Calculated properties

With MACE-MPA-0 (machine-learned potential), we obtain for intermetallic Y₄NiRu₃Ga (Cm, no. 8) a ΔHf of -0.44 eV/atom. With PBEsol, we obtain for the (10-11) surface of Sr4S3 (R-3m) (7.3 Å film) an electron work function of 3.30 eV. Calculations on intermetallic ScCo₂Ga₃ (Cmcm, no. 63) with HISS yield a calculated bandgap energy of 0.00 eV. With LDA+U, we obtain for niobium vanadium oxide (NbVO₅) (P1̄, no. 2) (remark: doubtful: it includes the strain energy of another functional's geometry) a mixing energy relative to Nb₂O₅ and V₂O₅ in the C2/m structure of 15.86 meV atom⁻¹. Calculations on a selenium dopant on a nitrogen site (next to 1 Al, 4 Sc and 1 Y) in yttrium scandium aluminum nitride (YSc₂AlN₄) (Cmmm, no. 65) (1 in 16) with r²SCAN yield a cell length a of 6.413 Å, a lattice parameter b of 9.271 Å, a c lattice constant of 3.222 Å, an avg. dopant–NN distance (6 neighbors) of 2.505 Å and a ΔV/V (per-atom volumes) of 4.891 %. With PET-OMat-S (machine-learned potential), we obtain for neutral cobalt on the copper site (site 4 of 5) in intermetallic Co₂NiCu₅ (Pmm2, no. 25) (32-atom cell, from the pure elements) a ΔEf of 0.41 eV. Calculations on a (100)-oriented surface of titanium nitride (Ti₄N₃) (I4/mmm, no. 139) (4.2 Å film) with r2SCAN+D3(BJ) yield an electron work function of 2.90 eV. With PBEsol, we obtain for a tungsten dopant on a titanium site in titanium iron cobalt antimonide (Ti₂FeCoSb₂) (P4̄m2, no. 115) (1 in 8) a mean density of states in a window of roughly ±0.4 eV centred on EF of 0.915 states/eV per atom, a net μ_spin per cell of 0.000 μB and a largest local magnetic moment (spin contribution) of 0.000 μB. With EV93, we obtain for the (010) surface of Ca2AlGeAs (P21/m) (8.5 Å film) a valence band maximum below the vacuum level of 3.29 eV. Calculations on neutral phosphorus on the germanium site in a sheet of germanium phosphide (48-atom cell) with rev-vdW-DF2 (remark: doubtful) yield an electron work function of 4.57 eV. Calculations on a (001)-oriented surface of intermetallic Co₈Cu (I4/mmm, no. 139) (7.0 Å film) with HSE06 (remark: doubtful: the cells may be in different spin or electronic states, so their differences needn't come from the stated change) yield a magnetization M of 1.74 μB per atom. With HSE06, we obtain for Cu substituting for Cd in Mg2CdZnTe4 (Amm2) (1 in 4) a ΔE_sub of 1.73 eV. Calculations on Mo₄S₆TeSe (P1, no. 1) with BEEF-vdW (remark: doubtful: it includes the strain energy of another functional's geometry) yield a mixing energy relative to Mo₂S₃Te and Mo₂S₃Se in the Cm structure of -0.433 meV atom⁻¹. With HSE06, we obtain for a (112̄0)-oriented surface of strontium calcium zinc silicide (SrCaZn₂Si₂) (P3̄m1, no. 164) (10.5 Å film) (remark: doubtful: it includes the strain energy of another functional's geometry) a γ_surf of 1.08 J/m2. Calculations on Ti4MoCo3 (P4/mmm) with PBEsol yield a mean density of states in a window of roughly ±0.4 eV centred on EF of 1.004 states/eV per atom. With LDA, we obtain for SrSbO₃ (R3, no. 146) a harmonic mean of the directional hole effective masses of 5.188 mₑ. With TM, we obtain for a neutral hydrogen interstitial defect in intermetallic YAlSn₂ (P4/mmm, no. 123) (32-atom cell, from the pure elements) (remark: doubtful: it includes the strain energy of another functional's geometry) a ΔEf of 0.66 eV. Calculations on a neutral gold vacancy in hafnium gold nitride (Hf₃AuN) (Pm3̄m, no. 221) (40-atom cell) with r²SCAN yield a mean density of states in a window of roughly ±0.4 eV centred on EF of 0.508 states/eV per atom. With vdW-DF2, we obtain for yttrium tantalum selenide (YTa₇Se₄) (Amm2, no. 38) (middle pair) a mean density of states in a window of roughly ±0.4 eV centred on EF of 0.603 states/eV per atom. Calculations on a silver dopant on an indium site in fluorite-type In₂Au (1 in 16) with r²SCAN yield a mean density of states in a window of roughly ±0.4 eV centred on EF of 0.325 states/eV per atom. With HSE06, we obtain for a neutral nickel vacancy (next to 8 Ni and 4 Sb) in nickel indium antimonide (Ni₆InSb) (P4/mmm, no. 123) (32-atom cell, from the pure elements) (remark: doubtful: it includes the strain energy of another functional's geometry) a ΔEf of 0.84 eV. With PBEsol, we obtain for titanium chromium phosphide (TiCr₆P₄) (P6̄m2, no. 187) a ΔHf of -0.63 eV/atom. With PBEsol+DMFT, we obtain for a nickel dopant on a cobalt site (8-fold site) in intermetallic MnCo₃Ga₄ (P4/mmm, no. 123) (1 in 12) a maximum long-time d-shell magnetic moment in the paramagnetic phase of 2.369 μB and a maximum short-time (τ = 0) d-shell moment of 2.851 μB. With HSE12, we obtain for a neutral Ni-on-Pt antisite in PtNi3Al4 (I4/mmm) (32-atom cell) a mean density of states in a window of roughly ±0.4 eV centred on EF of 0.270 states/eV per atom. With PBEsol, we obtain for intermetallic La₅Ag₄Sn (P4/mmm, no. 123) a lowest zone-center optical phonon frequency (negative if imaginary) of 28.21 cm⁻¹. Calculations on Sr4PbSe5 (I4/m) with HSE06 yield a calculated widest DOS gap near the Fermi level EF of 2.751 eV and a calculated highest occupied to lowest unoccupied eigenvalue gap of 2.751 eV. Calculations on a tin dopant on an antimony site in PoSbI (C2/m, no. 12) (1 in 12) with HSE06+D3(BJ) yield a ΔE_sub of 0.11 eV. Calculations on a (100)-oriented surface of intermetallic Mg₃Zn₂ (Immm, no. 71) (4.4 Å film) with MS0 yield an electron work function of 3.69 eV. Calculations on a cadmium dopant on a lithium site in potassium lithium antimonide (K₅LiSb₂) (R3̄m, no. 166) (1 in 4) with HSE06 (remark: doubtful) yield a net μ_spin per cell of 1 μB. With PBEsol, we obtain for intermetallic Fe₄Pd₄Ni₅ (I4/m, no. 87) an elastic stiffness coefficient c13 of 179.0 GPa, an elastic stiffness coefficient c33 of 246.6 GPa, an elastic stiffness coefficient c44 of 117.9 GPa, a largest local magnetic moment (spin contribution) of 2.957 μB, a ν (Hill average) of 0.336 and a speed of sound (longitudinal, polycrystalline) of 5.536 km s⁻¹. Calculations on a sheet of MoWSe₂Te₂ (C2/m, no. 12) (1 layer) with r2SCAN+D3(BJ) yield a ΔHf of -0.32 eV/atom. When ZnS0.5Te0.5 (alloy) is measured, the band gap is 2.36 eV. With r²SCAN, we obtain for Zn₂STe (P3m1, no. 156) a calculated widest DOS gap near the Fermi level EF of 0.781 eV and a calculated highest occupied to lowest unoccupied eigenvalue gap of 0.781 eV.